DFT results

| crystal | space group | case | functional | remark | result |
|---|---|---|---|---|---|
| Ru | P63/mmc | free-standing 1.15 nm diameter [10-10] nanowire, 36 atoms per repeat | r2SCAN | magnetic here, unlike the bulk, perhaps spuriously; functionals differ widely on its moments | largest local magnetic moment on any atom 1.13 μB; min. on-site moment μ_min (negative if antiparallel to μ_max) -0.32 μB; summed site magnetic moments Σm_i per 36-atom cell 7.14 μB |
| Co | Fm-3m | free-standing (100) nanofilm (thickness 0.69 nm), number of atomic layers N = 4 | r2SCAN on rescaled PBEsol geometries | a lower magnetic state may have been missed | largest local magnetic moment on any atom 1.98 μB; min. on-site moment μ_min (negative if antiparallel to μ_max) 1.85 μB; summed site magnetic moments Σm_i per 4-atom cell 7.66 μB |